Ba₅SrTa₂N₆ [#38] was studied in PET-MAD-S 1.6+D3(BJ) (machine-learned potential) (remark: doubtful: the cell and its end members may not have kept one structure), where its enthalpy of mixing ΔH_mix from the Cmcm end members Sr₃TaN₃ and Ba₃TaN₃ equals 17.31 meV/atom.

Ba₃Sr₃Ta₂N₆ [#6] was studied in PET-MAD-S 1.6+D3(BJ) (machine-learned potential) (remark: doubtful: the cell and its end members may not have kept one structure), where its enthalpy of mixing ΔH_mix from the Cmcm end members Sr₃TaN₃ and Ba₃TaN₃ equals 24.58 meV/atom.

BaSr₂TaN₃ [#38] was studied in r2SCAN meta-GGA, where its enthalpy of mixing ΔH_mix from the Cmcm end members Sr₃TaN₃ and Ba₃TaN₃ equals 23.43 meV/atom.